Calculated properties

According to vdW-DF-C09, tetragonal Hf4TiMoSi4 (#83) (remark: doubtful: it includes the strain energy of another functional's geometry) has a ΔHf of -0.83 eV/atom. According to PET-MAD-S 1.6 (machine-learned potential), monoclinic Ge10SnSi3C2 (#8) has a ΔHf of 0.28 eV/atom. At the r2SCAN meta-GGA level, Zr2O2TeS (Imma) (remark: doubtful: it includes the strain energy of another functional's geometry) shows a ΔHf of -2.57 eV/atom. According to DFT-LDA, rhombohedral Zn5S2SeTe2 (#160) (remark: doubtful: it includes the strain energy of another functional's geometry) has a ΔHf of -0.60 eV/atom. According to HSE06 hybrid DFT, Nb8As3P5 (Pmm2) has a ΔHf of -1.06 eV/atom. At the MS-PBEl level, orthorhombic Al5AsSb4 (#44) (remark: doubtful: it includes the strain energy of another functional's geometry) shows a ΔHf of -0.25 eV/atom. According to MACE-MPA-0 (machine-learned potential), MgHfTiO5 (Cmc21) has a ΔHf of -3.31 eV/atom. According to r2SCAN meta-GGA, rhombohedral LaAuCu2 (#160) has a ΔHf of -0.37 eV/atom.